DFT results

Within r2SCAN + SOC, Tl2Se3 (thallium(III) selenide) in C2/c (remark: The undoped crystal's own electrons and holes change the coefficient by 10 μV/K or more up to 10¹⁸ per cm³ at 600 K and up to 10¹⁹ at 900 K, and the second set's often at heavier doping and lower temperature too. Those values, of which some even have their sign reversed, hang on the gap, and on giving electrons and holes the same relaxation time. r2SCAN usually makes a gap too narrow. HSE06 gives these bands a gap of 0.97 eV) is found to have an intrinsic σ/τ at 600 K of 0.0079 ×10¹⁸ per Ω m s and an intrinsic σ/τ at 900 K of 0.17 ×10¹⁸ per Ω m s.